Task: estimate the HSE06-D3(BJ)//r2SCAN+rVV10 with a ωB97M-V cluster correction result for the etch step (*Ge)2(*GeH)Ge(OH) + H2O(g) + H2O(g) → (*Ge)(*GeH)Ge(OH)2 + *GeH + H2O(g) (H2O breaking the Ge-Ge back bond, with a second H2O as the proton's relay) on H-terminated Ge(100)-(2×1) (one H per dimer atom) (1.28 nm² surface cell) (remark: r2SCAN+rVV10 missed its lab check on barriers).
Answer: E$_{a}$ (from the adsorbed state) 2.20 eV, E$_{TS}$ (relative to separated reactants) 1.27 eV and reverse activation energy relative to the adsorbed products 1.27 eV

Task: estimate the HSE06-D3(BJ)//r2SCAN+rVV10 with a CCSD(T) cluster correction result for the etch step (*O)SiF(CH3)2 + H2O(g) → *OH + SiF(CH3)2(OH)(g) (H2O breaking the last Si-O back bond) on (101) surface of α-cristobalite SiO$_{2}$ with a single-silanol density of 4.9 nm⁻² (1.63 nm² surface cell) (remark: r2SCAN+rVV10 missed its lab check on barriers).
Answer: E$_{a}$ (from the adsorbed state) 1.72 eV, E$_{TS}$ (relative to separated reactants) 1.08 eV and reverse activation energy relative to the adsorbed products 1.34 eV

Q: What does ωB97M-V//r2SCAN+rVV10 give for the reaction NH2N(CH3)2(g) → NH2* + N(CH3)2* (dissociative adsorption; NH2 goes to the N atom and N(CH3)2 to the Ga atom) at two top atoms that face each other across a trough (bare Ga and bare N) on clean (10$\bar{1}$0)-oriented GaN surface (1.32 nm² surface cell) (remark: r2SCAN+rVV10 missed its lab check on barriers)?
A: The E$_{a}$ from the adsorbed state is 3.15 eV, the TS energy vs. separated reactants is 0.81 eV and the reverse barrier height E$_{b}$,rev is 2.47 eV.

Task: estimate the HSE06-D3(BJ)//r2SCAN+rVV10 with a ωB97M-V cluster correction result for the etch step (*N)2(*NH)SiF + COF2(g) → (*N)2SiF2 + *NH(COF) (COF2 breaking the Si-N back bond (to *NH)) on β-Si$_{3}$N$_{4}$(0001) slab covered with 6.0 F/nm² and 6.0 NH/nm² (1.50 nm² surface cell) (remark: r2SCAN+rVV10 missed its lab check on barriers).
Answer: E$_{a}$ (from the adsorbed state) 2.77 eV, E$_{TS}$ (relative to separated reactants) 2.48 eV, back-reaction barrier 0.80 eV and overall reaction barrier, taken as the greatest climb from any state to one after it 2.77 eV

Task: estimate the HSE06-D3(BJ)//r2SCAN+rVV10 with a CCSD(T) cluster correction result for the etch step (*Si)3SiBr + H2O(g) → (*Si)2SiBr(OH) + *SiH (H2O breaking the Si-Si back bond) on Br-covered Si(111) with one adatom bound to each topmost Si (1.15 nm² surface cell) (remark: r2SCAN+rVV10 missed its lab check on barriers; a higher saddle may lie on the way).
Answer: E$_{a}$ (from the adsorbed state) 3.05 eV and overall reaction barrier, taken as the greatest climb from any state to one after it 3.05 eV

Task: estimate the rev-vdW-DF2//r2SCAN+rVV10 result for the reaction NH2N(CH3)2(g) → NH2* + N(CH3)2* (dissociative adsorption; NH2 goes to the Al rest atom and N(CH3)2 to the Al adatom) at an adatom and the nearest rest atom (bare Al and bare Al) on Al-adatom (2 × 2) structure of the clean AlN(0001) surface (1.00 nm² supercell) (remark: r2SCAN+rVV10 missed its lab check on barriers).
Answer: activation energy E$_{a}$ measured from the adsorbed state 0.42 eV, energy of the transition state with respect to the infinitely separated reactants -1.24 eV and energy barrier in the reverse direction 3.14 eV

Task: estimate the rev-vdW-DF2//r2SCAN+rVV10 result for the etch step Cl2(g) → 2 Cl (near the surface, with no covalent bond to it), with none of the surface's bonds parted (the first reaction of Cl2 near the C-C dimer bond of (*C)2(*CH)CH) on mono-H diamond(100)-(2×1), one H per dimer atom (1.01 nm² surface cell) (remark: r2SCAN+rVV10 missed its lab check on barriers; a spin crossing wasn't calculated; another bond may react more easily; its electronic state is in doubt).
Answer: E$_{a}$ from the adsorbed state 1.23 eV, E$_{TS}$ relative to the separated reactants 1.06 eV, transition-state energy relative to the final state, E$_{TS}$ − E$_{FS}$ -0.01 eV and overall activation barrier (maximum energy increase from any state to a subsequent one) 1.25 eV

Q: What does HSE06-D3(BJ)//r2SCAN+rVV10 give for the etch step (*GeH)(*Si)2Si(OH) + HF(g) + H2O(g) → (*Si)2SiF(OH) + *GeH2 + H2O(g) (HF breaking the Si-Ge dimer bond, with H2O as the proton's relay) on (100) surface of Si$_{0.5}$Ge$_{0.5}$ whose dimers each carry OH on silicon and H on germanium, on alternate sides of the row (target Si bound before the step to O at 1.66 Å, Ge at 2.47 Å and two Si neighbours at 2.35 and 2.36 Å, 2.47 Å bond severed, in-plane cell area 1.22 nm²) (remark: r2SCAN+rVV10 missed its lab check on barriers; one random arrangement of the alloy)?
A: The E$_{a}$ (from the adsorbed state) is 0.92 eV, the E$_{TS}$ (relative to separated reactants) is -0.27 eV, the reverse activation energy relative to the adsorbed products is 1.41 eV and the overall energy barrier (largest increase from any state to a subsequent one, including desorption) is 0.92 eV.